DFT results

| crystal | symmetry | system | functional | remark | result |
|---|---|---|---|---|---|
| Al₂SbAs | P4̄m2 | calcium incorporated on the aluminum sublattice, ordered phase of the alloy | DD-RSH-CAM | not converged with the cell's size; a lower state may be missing; this method missed its lab check on levels | zero phonon line (electron capture at charge 0) 0.97 eV; relaxation energy (electron capture at charge 0) 0.24 eV; mean phonon energy (electron capture at charge 0) 30 meV; classical barrier to nonradiative capture (electron capture at charge 0) 0.56 eV; emission peak if radiative (electron capture at charge 0) 0.73 eV; emission width at 300 K (electron capture at charge 0) 0.28 eV |
| monoclinic As2Se3 | P21/c | Bi on Se's site, on the 4e site with 2 As neighbours at a mean 2.45 Å | r2SCAN+rVV10 with HSE06 band edges | this method missed its lab check on levels | zero phonon line (hole capture at charge -1) 1.10 eV; relaxation energy (hole capture at charge -1) 0.13 eV; mean phonon energy (hole capture at charge -1) 20 meV; lower bound on the Huang Rhys factor (hole capture at charge -1) 6.6; classical barrier to nonradiative capture (hole capture at charge -1) 1.79 eV; emission width at 300 K (hole capture at charge -1) 0.20 eV |
| HfZrO₄ (HZO) | P1̄ | silver incorporated on the hafnium sublattice, ordered phase of the alloy | HSE06 hybrid DFT | - | zero phonon line (hole capture at charge -3) 2.88 eV; relaxation energy (hole capture at charge -3) 1.09 eV; mean phonon energy (hole capture at charge -3) 58 meV; lower bound on the Huang Rhys factor (hole capture at charge -3) 18.8; classical barrier to nonradiative capture (hole capture at charge -3) 0.74 eV; emission peak if radiative (hole capture at charge -3) 1.80 eV |
| YAl₃N₄ | Cm | manganese incorporated on the aluminum sublattice, alloy with ordered site occupancy, 2a crystallographic site with 4 adjacent nitrogen atoms, 1.95 Å away on average | DD-RSH-CAM | this method missed its lab check on levels | zero phonon line (electron capture at charge 0) 2.55 eV; relaxation energy (electron capture at charge 0) 0.81 eV; mean phonon energy (electron capture at charge 0) 80 meV; lower bound on the Huang Rhys factor (electron capture at charge 0) 10.1; classical barrier to nonradiative capture (electron capture at charge 0) 0.93 eV; emission peak if radiative (electron capture at charge 0) 1.74 eV |
| luzonite Ga₃AlAs₄ | P4̄3m | bismuth incorporated on the gallium sublattice, ordered phase of the alloy | r2SCAN with HSE06 band edges | - | zero phonon line (electron capture at charge +1) 0.88 eV; relaxation energy (electron capture at charge +1) 0.12 eV; mean phonon energy (electron capture at charge +1) 29 meV; lower bound on the Huang Rhys factor (electron capture at charge +1) 4.2; classical barrier to nonradiative capture (electron capture at charge +1) 1.18 eV; emission width at 300 K (electron capture at charge +1) 0.20 eV |
| Mg3CdTe4 | P-43m | interstitial C, an ordered alloy | r2SCAN+rVV10 with HSE06 band edges | a lower state may be missing | zero phonon line (electron capture at charge +1) 1.96 eV; relaxation energy (electron capture at charge +1) 1.86 eV |